Calculated properties

r2SCAN predicts that a (100) slab of Y₂Ni₂Ge (thickness t ≈ 8 Å (ordered-cell indices)) has an electronic density of states near the Fermi level (within about 0.2 eV) of 0.670 states/eV per atom.

rev-vdW-DF2 predicts that WMo (1 0 0) (space group Cmmm) (film thickness 4.8 Å) has an electronic density of states near the Fermi level (within about 0.2 eV) of 1.977 states/eV per atom.

PBEsol predicts that Hf₂CO (101̄0) (space group R3̄m) (film thickness 4.7 Å) has an electronic density of states near the Fermi level (within about 0.2 eV) of 0.469 states/eV per atom.

PBE predicts that a (100) film of CdAl2 (about 7 Å thick ({110} on the underlying cubic axes)) has an electronic density of states near the Fermi level (within about 0.2 eV) of 0.405 states/eV per atom.

PBE predicts that a (010) slab of TaWSi₄ (t_film ≈ 8 Å, surface ∥ parent {001}_tet) (remark: doubtful) has an electronic density of states near the Fermi level (within about 0.2 eV) of 0.380 states/eV per atom.

optB88-vdW predicts that the (11-20) surface of sudburyite (PdSb) (space group P63/mmc) (8.1 Å film) has an electronic density of states near the Fermi level (within about 0.2 eV) of 0.471 states/eV per atom.

PBE+D3(BJ) predicts that an isolated sheet of 6R-tantalum disulfide (space group R3m) (3-layer) has an electronic density of states near the Fermi level (within about 0.2 eV) of 0.536 states/eV per atom.

PBEsol predicts that NaCd (0 1 0) (space group Pmmn) (film thickness 7.8 Å) (remark: doubtful) has an electronic density of states near the Fermi level (within about 0.2 eV) of 0.400 states/eV per atom.